intermediate in the aqueous oxidation of the Ge-Si bond of GeH2(SiH3)-SiH3 (a cluster model of SiGe) by H2O2, 3 further explicit waters, etchant at 1 mol/L, multistep oxidation; at this point: with the bond whole | ωB97M-V/SMD//B3LYP-D4 | Ge-Si Wiberg bond order (bond to the leaving group) 0.92 | intrinsic atomic orbital charge on the central Ge 0.00 e | intrinsic atomic orbital charge on the leaving Si 0.55 e
second saddle point on the path by which F⁻ cleaves the Ge–Si bond of the SiGe model compound Ge(SiH3)(OH)2-SiH3 in water, no further explicit waters, etchant at 1 mol/L, associative path; at this point: Ge-Si breaks | ωB97M-V/SMD//B3LYP-D4 | Ge-Si Wiberg bond order (bond to the leaving group) 0.07 | intrinsic atomic orbital charge on the central Ge 1.36 e | intrinsic atomic orbital charge on the leaving Si -0.30 e
the first intermediate in the aqueous oxidation of the Ge-Si bond of Ge(SiH3)(OH)2-SiH3 (a cluster model of SiGe) by HO2⁻, 2 further explicit waters, etchant at 1 mol/L, multistep oxidation; at this point: adduct | ωB97M-V/SMD//B3LYP-D4 | Ge-Si Wiberg bond order (bond to the leaving group) 0.93 | intrinsic atomic orbital charge on the central Ge 0.85 e | intrinsic atomic orbital charge on the leaving Si 0.40 e
the second intermediate in the aqueous oxidation of the Ge-Si bond of Ge(SiH3)(OH)2-SiH3 (a cluster model of SiGe) by HO2⁻, 3 further explicit waters, etchant at 1 mol/L, multistep oxidation; at this point: with the bond whole | ωB97M-V/SMD//B3LYP-D4 | Ge-Si Wiberg bond order (bond to the leaving group) 0.84 | intrinsic atomic orbital charge on the central Ge 0.76 e | intrinsic atomic orbital charge on the leaving Si 0.59 e
second activated complex formed when an aqueous HF2⁻ ion cleaves the germanium–silicon bond of the SiGe model compound Ge(SiH3)F2-SiH3, 3 further explicit waters, etchant at 1 mol/L, associative path; at this point: Ge-F forms, Ge-O breaks and H transfer | ωB97M-V/SMD//B3LYP-D4 | Ge-Si Wiberg bond order (bond to the leaving group) 0.94 | intrinsic atomic orbital charge on the central Ge 0.92 e | intrinsic atomic orbital charge on the leaving Si 0.45 e